Calculated properties

optB86b-vdW on r²SCAN geometries predicts that Sb on Ni's site in NiAl (space group Pm-3m) (remark: not checked against measurements; may not be converged with the cell's size) has a solution energy of Sb relative to bulk Sb and bulk Ni of 4.04 eV. RPBE on r²SCAN geometries predicts that an Ag-for-Ir substitution in IrSi (space group Pnma) (rich limits set by the pure elements or spontaneous vacancies, ignoring other compounds) (remark: not checked against measurements) has a dissolution energy of Ag from bulk Ag (Ir-rich) of 1.44 eV and a dissolution energy of Ag from bulk Ag (Si-rich) of 0.12 eV. r2SCAN predicts that a Bi-for-Ti substitution in TiN (space group Fm-3m) (remark: not checked against measurements) has a solution energy of Bi relative to bulk Bi and bulk Ti of 9.94 eV. PBEsol on r²SCAN geometries gives an excess Ir atom in non-crystalline GeSe (charge +1, Fermi level at mid-gap, mean over cells' lowest sites) (remark: not checked against measurements; a learned potential made the glass) an E_sol (ref. bulk Ir) of -0.73 eV and a solution energy relative to a free Ir atom of -9.11 eV. PBEsol on r²SCAN geometries predicts that a Sn interstitial defect in Ni2Si (space group Pnma) (remark: not checked against measurements; it pushes an atom of Si off its site) has a dissolution energy of Sn, referenced to bulk Sn of 5.07 eV. PBEsol on r²SCAN geometries predicts that a Sb-for-Ti substitution in Ti2AlN (space group P63/mmc) (remark: not checked against measurements) has a solution energy of Sb relative to bulk Sb and bulk Ti of 4.14 eV. PBEsol on r²SCAN geometries gives a Ta-for-Os substitution in OsAl (space group Pm-3m) (remark: not checked against measurements) a solution energy of Ta relative to bulk Ta and bulk Os of 0.42 eV. optB86b-vdW on r²SCAN geometries predicts that an Ag-for-Nb substitution in Nb4N3 (space group I4/mmm) (the lowest of the inequivalent sites) (remark: not checked against measurements) has a solution energy of Ag relative to bulk Ag and bulk Nb of 3.47 eV. r2SCAN predicts that a Sb-for-Ni substitution in Ni2Al3 (space group P-3m1) (remark: not checked against measurements; may not be converged with the cell's size) has a solution energy of Sb relative to bulk Sb and bulk Ni of 3.54 eV. RPBE on r²SCAN geometries gives a K-for-Ta substitution in TaN (space group P-62m) (the lowest of the inequivalent sites, rich limits set by the pure elements or spontaneous vacancies, ignoring other compounds) (remark: not checked against measurements; may not be converged with the cell's size) a dissolution energy of K from bulk K (Ta-rich) of 5.18 eV and a dissolution energy of K from bulk K (N-rich) of 3.21 eV. RPBE on r²SCAN geometries predicts that Fe on Al's site in IrAl (space group Pm-3m) (remark: not checked against measurements) has a solution energy of Fe relative to bulk Fe and bulk Al of 1.60 eV. RPBE on r²SCAN geometries gives a K-for-Ti substitution in TiSi2 (space group Cmcm) (rich limits set by the pure elements or spontaneous vacancies, ignoring other compounds) (remark: not checked against measurements) a dissolution energy of K from bulk K (Ti-rich) of 5.91 eV and a dissolution energy of K from bulk K (Si-rich) of 4.53 eV. r2SCAN predicts that a Ta-for-Mo substitution in Mo2C (space group Pbcn) (remark: not checked against measurements) has a solution energy of Ta relative to bulk Ta and bulk Mo of -0.89 eV. r²SCAN+rVV10 on rescaled r²SCAN geometries predicts that a Cl interstitial defect in IrO2 (space group P42/mnm) (most stable site, Cl taken from HCl with release of H2) (remark: not checked against measurements) has a dissolution energy neglecting zero-point vibrations of 6.96 eV and an impurity solution energy after r2SCAN zero-point correction of 6.97 eV. optB86b-vdW on r²SCAN geometries predicts that a K-for-Ta substitution in TaB2 (space group P6/mmm) (remark: not checked against measurements) has a solution energy of K relative to bulk K and bulk Ta of 4.15 eV. r2SCAN predicts that an excess Co atom in non-crystalline La2O3 (charge +3, Fermi level at mid-gap, mean over cells' lowest sites) (remark: not checked against measurements; a learned potential made the glass; charge or spin leaves the guest in some cells; an electronic state is unsure; the glass settled further in some cells) has an E_sol (ref. bulk Co) of 1.89 eV and a solution energy relative to a free Co atom of -2.73 eV.